Computed values

low-cristobalite SiO2(101) carrying 4.9 single (non-geminal) silanols per nm², reaction OH* + BuSH → SBu* + H2O (BuSH = butanethiol), 10 Pa gas pressure, 1.63 nm² cell by transition-state theory on r2SCAN+rVV10 (remark: this method missed its lab check on sticking probabilities) -> log10 of the net turnover frequency in s⁻¹ at 150 °C, neglecting competing reactions -11.9, log10 of the net turnover frequency in s⁻¹ at 250 °C, neglecting competing reactions -10.0, log10 of the net turnover frequency in s⁻¹ at 350 °C, neglecting competing reactions -8.6, log10 of the net turnover frequency in s⁻¹ at 450 °C, neglecting competing reactions -7.6
β-Si3N4(0001) slab carrying 6.0 OH and 6.0 NH surface groups per nm², reaction O-H* + HfCp(NMe2)3 → O-Hf(NMe2)3* + CpH (HfCp(NMe2)3 = (cyclopentadienyl)tris(dimethylamido)hafnium), 10 Pa gas pressure, 1.50 nm² cell by transition-state theory on rev-vdW-DF2//r2SCAN+rVV10 (remark: this method missed its lab check on sticking probabilities; an approximate top, which may be no true saddle; the slab has a lower form; with estimated vibrations) -> log10 of the net turnover frequency in s⁻¹ at 150 °C, neglecting competing reactions -9.8, log10 of the net turnover frequency in s⁻¹ at 250 °C, neglecting competing reactions -8.7, log10 of the net turnover frequency in s⁻¹ at 350 °C, neglecting competing reactions -8.0, log10 of the net turnover frequency in s⁻¹ at 450 °C, neglecting competing reactions -7.4
amorphous HfO2 with 6.7 OH per nm², reaction Ru(tmm)(CO)3 → Ru(tmm)(CO)2* + CO (Ru(tmm)(CO)3 = tricarbonyl(trimethylenemethane)ruthenium) at a full inhibitor layer of bis(dimethylamino)dimethylsilane (bound by SiMe2(NMe2)2 + H* → SiC4H12N* + C2H7N; 1.7 per nm²), 1.19 nm² cell, gas at 10 Pa by transition-state theory on optB88-vdW//r2SCAN+rVV10 (remark: not checked against measurements; one patch of a glass that a learned potential made; with estimated vibrations) -> log10 of the net turnover frequency in s⁻¹ at 150 °C, neglecting competing reactions -16.4, log10 of the net turnover frequency in s⁻¹ at 250 °C, neglecting competing reactions -13.4, log10 of the net turnover frequency in s⁻¹ at 350 °C, neglecting competing reactions -11.3
bare Ru(0001), reaction [C5H14NSi]* + Ta(NtBu)(NMe2)3 → NMe2* + [C5H14NSi]Ta(NtBu)(NMe2)2* (Ta(NtBu)(NMe2)3 = (tert-butylimido)tris(dimethylamido)tantalum) at a full inhibitor layer of (dimethylamino)trimethylsilane (bound by SiMe3(NMe2) → SiC5H14N* + ½ H2; 1.9 per nm²), 1.57 nm² cell, gas at 10 Pa by transition-state theory on rev-vdW-DF2//r2SCAN+rVV10 (remark: not checked against measurements; from a constrained structure, not a true saddle; the final products' energy is unknown; with estimated vibrations) -> log10 of the net turnover frequency in s⁻¹ at 150 °C, neglecting competing reactions -37.7, log10 of the net turnover frequency in s⁻¹ at 250 °C, neglecting competing reactions -31.8, log10 of the net turnover frequency in s⁻¹ at 350 °C, neglecting competing reactions -27.7
amorphous TiO2 with 4.1 OH per nm², reaction [C4H9S]* + HfCl4 → Cl* + [C4H9S]HfCl3 at a full inhibitor layer of butanethiol (bound by BuSH + OH* → C4H9S* + H2O; 2.7 per nm²), 1.46 nm² cell, gas at 10 Pa by transition-state theory on ωB97M-V//r2SCAN+rVV10 (remark: not checked against measurements; in the adsorbed product the ligand only bridges to the surface; no saddle was found; one patch of a glass that a learned potential made; the product can fall back, so it assumes a further step that takes 1 s; the products lie above the transition state; with estimated vibrations) -> log10 of the net turnover frequency in s⁻¹ at 150 °C, neglecting competing reactions -9.2, log10 of the net turnover frequency in s⁻¹ at 250 °C, neglecting competing reactions -6.5, log10 of the net turnover frequency in s⁻¹ at 350 °C, neglecting competing reactions -2.3
bare TiN(100), reaction MoOCl4 → MoOCl3* + Cl* at a full inhibitor layer of butylphosphonic acid (bound by BuPO3H2 → PC4H10O3* + ½ H2; 5.6 per nm²), 1.78 nm² cell, gas at 10 Pa by transition-state theory on rev-vdW-DF2//r2SCAN+rVV10 (remark: not checked against measurements; a surface atom is drawn up, over an unknown barrier; each molecule is taken to wait as the bound ion; from a constrained structure, not a true saddle; its electronic state is in doubt; the adsorbed precursor is ionized, so this holds only at about one per cell; the final products' energy is unknown; with estimated vibrations) -> log10 of the net turnover frequency in s⁻¹ at 250 °C, neglecting competing reactions -52.6, log10 of the net turnover frequency in s⁻¹ at 400 °C, neglecting competing reactions -41.3, log10 of the net turnover frequency in s⁻¹ at 550 °C, neglecting competing reactions -34.1
clean W(110) surface, reaction Mo(NMe2)4 → C8H23MoN4* + H* (by C-H scission; Mo(NMe2)4 = tetrakis(dimethylamido)molybdenum) at a full inhibitor layer of acetylacetone (enol) (bound by Hacac → C5H7O2* + ½ H2; 2.7 per nm²), 10 Pa gas pressure, 1.48 nm² cell by transition-state theory on r2SCAN+rVV10 (remark: not checked against measurements; a product has no bond to the surface, and might desorb; assumes that the H is carried off; with estimated vibrations) -> log10 of the net turnover frequency in s⁻¹ at 150 °C, neglecting competing reactions -17.7, log10 of the net turnover frequency in s⁻¹ at 250 °C, neglecting competing reactions -15.5, log10 of the net turnover frequency in s⁻¹ at 350 °C, neglecting competing reactions -14.0
amorphous Al2O3 film surface with an areal OH density of 7.2/nm², reaction MoCl5 → MoCl4* + Cl* at a full inhibitor layer of bis(dimethylamino)dimethylsilane (bound by SiMe2(NMe2)2 + H* → SiC4H12N* + C2H7N; 1.8 per nm²), less one molecule per cell,, 10 Pa gas pressure, 1.11 nm² cell by transition-state theory on rev-vdW-DF2//r2SCAN+rVV10 (remark: not checked against measurements; one patch of a glass that a learned potential made; the product can fall back, so it assumes a further step that takes 1 s; the slab has a lower form; with estimated vibrations) -> log10 of the net turnover frequency in s⁻¹ at 250 °C, neglecting competing reactions -4.7, log10 of the net turnover frequency in s⁻¹ at 400 °C, neglecting competing reactions -6.1, log10 of the net turnover frequency in s⁻¹ at 550 °C, neglecting competing reactions -7.5
clean Mo(110) surface, reaction [C4H9S]* + MoO2(acac)2 → acac* + [C4H9S]MoO2(acac) (MoO2(acac)2 = bis(acetylacetonato)dioxomolybdenum) at a full inhibitor layer of butanethiol (bound by BuSH → C4H9S* + ½ H2; 5.9 per nm²), less one molecule per cell,, 10 Pa gas pressure, 1.54 nm² cell by transition-state theory on optB88-vdW//r2SCAN+rVV10 (remark: not checked against measurements; from a constrained structure, not a true saddle; the separated products may be too high; with estimated vibrations) -> log10 of the net turnover frequency in s⁻¹ at 150 °C, neglecting competing reactions -25.0, log10 of the net turnover frequency in s⁻¹ at 250 °C, neglecting competing reactions -21.2, log10 of the net turnover frequency in s⁻¹ at 350 °C, neglecting competing reactions -18.6
bare Cu(111), reaction SiH3(NiPr2) → C6H16NSi* + H* (by C-H scission; SiH3(NiPr2) = (diisopropylamino)silane), 0.88 nm² cell, gas at 10 Pa by transition-state theory on rev-vdW-DF2//r2SCAN+rVV10 (remark: this method missed its lab check on sticking probabilities; assumes that the H is carried off; with estimated vibrations) -> log10 of the net turnover frequency in s⁻¹ at 150 °C, neglecting competing reactions -4.4, log10 of the net turnover frequency in s⁻¹ at 250 °C, neglecting competing reactions -3.8, log10 of the net turnover frequency in s⁻¹ at 350 °C, neglecting competing reactions -3.4, log10 of the net turnover frequency in s⁻¹ at 450 °C, neglecting competing reactions -3.0
AlN(0001) with 0.75 ML NH2 + 0.25 ML NH3 on the surface Al atoms, reaction NH2* + EtOH → OEt* + NH3 (EtOH = ethanol), 10 Pa gas pressure, 1.00 nm² cell by transition-state theory on ωB97M-V//r2SCAN+rVV10 (remark: r2SCAN+rVV10 missed its lab check on sticking probabilities; an unconfirmed saddle; the polar slab has an unscreened field; with estimated vibrations) -> log10 of the net turnover frequency in s⁻¹ at 150 °C, neglecting competing reactions -31.4, log10 of the net turnover frequency in s⁻¹ at 250 °C, neglecting competing reactions -25.6, log10 of the net turnover frequency in s⁻¹ at 350 °C, neglecting competing reactions -21.6, log10 of the net turnover frequency in s⁻¹ at 450 °C, neglecting competing reactions -18.8